Calculated properties

According to r²SCAN+rVV10, the BaNbO$_{3}$(110)/CuInSe$_{2}$(110) interface (remark: this method failed a lab check: work of separation) has a work of separation per unit area of 1.14 J m⁻².
At the r²SCAN+rVV10 with HSE06 band edges level, a Ba$_{2}$NF(01$\bar{1}$2)/rhombohedral Al$_{2}$O$_{3}$(0001) stack, fit 2 shows a barrier height for holes going from Ba$_{2}$NF to Al$_{2}$O$_{3}$ of 4.40 eV and a barrier height for electrons going from Al$_{2}$O$_{3}$ to Ba$_{2}$NF of -1.96 eV.
At the HSE06 + spin-orbit coupling level, Zn0.3125Cd0.6875Te/Zn0.75Cd0.0625Mg0.1875Te on Zn0.75Cd0.0625Mg0.1875Te(001) shows a barrier height for electrons going from Zn$_{0.3125}$Cd$_{0.6875}$Te to Zn$_{0.75}$Cd$_{0.0625}$Mg$_{0.1875}$Te of 0.426 eV, a barrier height for holes going from Zn$_{0.3125}$Cd$_{0.6875}$Te to Zn$_{0.75}$Cd$_{0.0625}$Mg$_{0.1875}$Te of 0.213 eV, a theoretical E$_{g}$(Zn$_{0.3125}$Cd$_{0.6875}$Te) of 1.38 eV and a theoretical E$_{g}$(Zn$_{0.75}$Cd$_{0.0625}$Mg$_{0.1875}$Te) of 2.02 eV.
According to HSE06 + spin-orbit coupling, the AlP$_{0.9375}$As$_{0.0625}$–GaP heterointerface, strained to GaP (001) has a barrier height for electrons going from AlP0.9375As0.0625 to GaP of 0.614 eV, a barrier height for holes going from AlP0.9375As0.0625 to GaP of -0.531 eV, a theoretical E$_{g}$(AlP0.9375As0.0625) of 2.14 eV and a theoretical E$_{g}$(GaP) of 2.22 eV.